Simulation summary

PET-OMat-S+D3(BJ) (machine-learned potential) run on CuAl3P2Te2 in P-4m2, #115 finished: lowest optical phonon at the zone centre (negative if imaginary) = 48.53 cm⁻¹
DFT (PBEsol) run on Zn3Al2S5Se in R3, #146 finished: bulk modulus = 52 GPa